Simulation summary

Q: What does LDA give for TiSn3S4TeSe3 (space group R3m)?
A: The ΔH$_f$ is -0.55 eV atom⁻¹.

Task: estimate the rev-vdW-DF2 result for PbSnO2 (space group P4mm).
Answer: ΔH$_f$ -1.36 eV atom⁻¹

Q: What does SevenNet-0 (machine-learned potential) give for ordered SrHf$_{0.5}$Ti$_{0.5}$O$_3$ (space group I4/m)?
A: The ΔH$_f$ is -3.30 eV atom⁻¹.

Q: What does PET-MAD-S 1.6 (machine-learned potential) give for Pt3Au2Cu (space group C2/m)?
A: The ΔH$_f$ is -0.04 eV atom⁻¹.

Task: estimate the r2SCAN+D3(BJ)-ATM result for La$_3$Te$_2$S (space group I4/mmm).
Answer: ΔH$_f$ -2.02 eV atom⁻¹

Task: estimate the PET-OMat-S (machine-learned potential) result for Pt$_4$Pd$_2$Ge$_3$ (space group Amm2).
Answer: ΔH$_f$ -0.44 eV atom⁻¹

Q: What does LDA give for InAlSc$_4$N$_6$ (space group Cm)?
A: The ΔH$_f$ is -1.98 eV atom⁻¹.

Q: What does PET-OMat-S (machine-learned potential) give for Si2Ge3C3 (space group R3m)?
A: The ΔH$_f$ is 0.44 eV atom⁻¹.

Q: What does MACE-MPA-0+D3(BJ) (machine-learned potential) give for AlGa$_3$In$_2$As$_6$ (space group Cm)?
A: The ΔH$_f$ is -0.28 eV atom⁻¹.

Q: What does PET-OMAD-S (machine-learned potential) give for ordered Ga$_{0.2}$Al$_{0.6}$In$_{0.2}$Sb (space group Cm)?
A: The ΔH$_f$ is -0.10 eV atom⁻¹.

Q: What does LDA give for Ge$_3$Sb$_2$Se$_3$Te$_3$ (space group Cm) (remark: doubtful: it includes the strain energy of another functional's geometry)?
A: The ΔH$_f$ is -0.08 eV atom⁻¹.

Task: estimate the PBEsol result for a sheet of YBiO2Cl2.
Answer: ΔH$_f$ -2.24 eV atom⁻¹

Q: What does PBEsol give for ordered In$_{0.5}$Al$_{1.5}$O$_3$ (space group R3)?
A: The ΔH$_f$ is -2.70 eV atom⁻¹.

Task: estimate the SevenNet-0 (machine-learned potential) result for NiPtSi$_2$ (space group Pmn2$_1$).
Answer: ΔH$_f$ -0.60 eV atom⁻¹

Q: What does SevenNet-0 (machine-learned potential) give for NiCo$_2$ (space group P$\bar{3}$m1)?
A: The ΔH$_f$ is 0.00 eV atom⁻¹.

Q: What does TPSS give for GaScO$_3$ (space group R32)?
A: The ΔH$_f$ is -2.72 eV atom⁻¹.

Q: What does PBE give for Ta2O5 (space group Cmmm)?
A: The ΔH$_f$ is -2.84 eV atom⁻¹.
Experiment gives Ta2O5 (phase not stated) a formation enthalpy of -2100 kJ/mol (298 K).

Q: What does r2SCAN give for Zn$_2$MgO$_3$ (space group Cmc2$_1$)?
A: The ΔH$_f$ is -2.05 eV atom⁻¹.

Task: estimate the PET-OMAD-S+D3(BJ) (machine-learned potential) result for LuYCl$_6$ (space group C2).
Answer: ΔH$_f$ -2.24 eV atom⁻¹

Task: estimate the PBE+D3(BJ) result for a two-dimensional (2D) nanosheet of ordered TiS$_{1.5}$Se$_{0.5}$ (space group Cm) (1-layer-thick film).
Answer: ΔH$_f$ -1.11 eV atom⁻¹

Task: estimate the PBE result for CuPdIr$_2$B$_2$ (space group Cc).
Answer: ΔH$_f$ -0.24 eV atom⁻¹

Q: What does RPBE give for alpha-quartz GeO$_2$ (remark: doubtful: it includes the strain energy of another functional's geometry)?
A: The ΔH$_f$ is -1.47 eV atom⁻¹.
Measurements on it find a formation enthalpy of -551 kJ/mol (hexagonal, 298 K).

Q: What does r2SCAN give for polar orthorhombic ZrO$_2$?
A: The ΔH$_f$ is -3.79 eV atom⁻¹.
When ZrO2 (monoclinic, P21/c) is measured, the formation enthalpy is -261.5 kcal/mol (298 K).

Task: estimate the r2SCAN+D3(BJ)-ATM result for MgZn2Si3N6 (space group P31m).
Answer: ΔH$_f$ -0.80 eV atom⁻¹